crystal  symmetry  system  experiment  method  calculated energy band gap [eV]
BaO3  Aea2, orthorhombic  -  -  DD-r2SCANH  6.17
C54 TiSi2  -  -0.8% biaxial strain in the (100) plane  unstrained TiSi2 (face-centred orthorhombic, Fddd): band gap 0 eV (a metal, no gap)  LDA  0.00